Simulation summary

formula; case; method; remark; effective formation energy (stoichiometric bulk reference, 300 °C) [eV]
single W adatom on the Si-terminated C11b WSi2(101) surface; most stable termination, unreconstructed; DFT (r2SCAN); "not checked against measurements; uses lower magnetic states in which it wasn't relaxed; this ideal face wouldn't be stable in equilibrium; may not be converged with the cell's size"; 2.32